Calculated properties

We ran AM05 on Hf2 O8 Si1 Zr1 (#25) and found that its calculated VBM–CBM gap is 1.7 eV.
When Sc3NTe3 (P-62m) is calculated with r²SCAN, the near-Fermi-level density of states (DOS, window half-width ≈ 0.2 eV) is 0.048 states/eV per atom.
We ran GGA-PBEsol on Al1 Cu1 In1 (#38) ([100] axis strained uniaxially by +1.5%) and found that its near-Fermi-level density of states (DOS, window half-width ≈ 0.4 eV) is 0.341 states/eV per atom.
When As2 Ni2 Sr1 (#139) (+3% equibiaxial strain in (001), other strain components zero) is calculated with PET-MAD-S 1.6 (machine-learned potential) (remark: without LO-TO splitting), the highest phonon wavenumber at q = 0 (without LO–TO splitting) is 216 1/cm.
We ran PET-MAD-S 1.6 (machine-learned potential) on C2 Hf1 Mo1 (#123) and found that its lowest Γ-point phonon frequency excluding acoustic modes (imaginary reported as negative) is 111.1 1/cm.
We ran PET-OMAD-S (machine-learned potential) on ordered Sn$_{0.5}$Ge$_{0.5}$ (#44) (+1% equibiaxial strain in (001), other strain components zero) and found that its elastic strain energy is 1.922 meV per atom and its mean in-plane normal stress in the tension-positive convention is 1.045 GPa.
When Co1 Fe1 Ni1 Pd1 (#47) is calculated with GGA-PBE, the near-Fermi-level density of states (DOS, window half-width ≈ 0.2 eV) is 0.668 states/eV per atom, the degree of spin polarisation around E$_F$ is -58.19 % and the max. atomic spin moment m$_s$ is 2.898 μ_B.
We ran SevenNet-l3i5 (machine-learned potential) on Al1 Ga4 In1 N6 (#8) ([100]–[010] shear strain: +1.5%) and found that its elastic strain energy is 0.718 meV per atom and its σ$_{shear}$ is 1.260 GPa.